At the r2SCAN level, Ca2CdH6 (space group #139) shows a crystallographic density Dx of 3.217 g/cm3, an average nearest-neighbor distance of 2.079 Å, an a-axis lattice constant of 3.955 Å, a unit cell dimension c of 13.11 Å and an average of the 6 shortest interatomic distances from the Cd site of 1.945 Å. At the PBEsol level, AlNi (space group #194) shows a crystallographic density Dx of 5.841 g/cm3, an average nearest-neighbor distance of 2.475 Å, an a-axis lattice constant of 2.707 Å, a unit cell dimension c of 7.678 Å and an average of the 12 shortest interatomic distances from the Ni site of 2.591 Å. Experiment gives AlNi (Pm-3m) a density of 5.86 g/cm³. According to PBE, La4N2O3 (space group #58) has a crystallographic density Dx of 6.564 g/cm3, an average nearest-neighbor distance of 2.411 Å, an a-axis lattice constant of 5.927 Å, a cell parameter along the b axis of 14.56 Å, a unit cell dimension c of 3.703 Å and an average distance from the O site to its first coordination shell of 2.647 Å. According to PBE, ordered Ba0.5Sr0.5HfO3 (space group #25) has a crystallographic density Dx of 7.714 g/cm3, an average nearest-neighbor distance of 2.246 Å, an a-axis lattice constant of 4.177 Å, a cell parameter along the b axis of 5.910 Å, a unit cell dimension c of 5.912 Å and an average of the 6 shortest interatomic distances from the Hf site of 2.090 Å.